DFT results

Within HSE06 ΔSCF on r²SCAN+rVV10 geometries, a surface Ge atom (bonded to 3 Ge, and to C of the adsorbate; 0.3 Å below the adsorbate-free surface's top heavy atom; Ge-Ge 2.50 to 2.63 Å, Ge-adsorbate C 1.98 Å) beside the adsorbed product of the step ZnEt* → Zn* + Et* (earlier: ZnEt2 dissociates at its bond to Et) on clean Ge(100)-p(2×2) with buckled dimers (surface coverage 0.78 nm⁻²) (remark: its lab check passed, but had no case like this; a 3p hole stands in for the 3d one; the product may have lower forms) is found to have a core-level Ge 3d5/2 binding energy (from the vacuum level of the adsorbate-free surface, calibrated to one measured line) of 33.95 eV and a core-level Ge 3d5/2 binding-energy shift (relative to the substrate's own line) of 0.13 eV.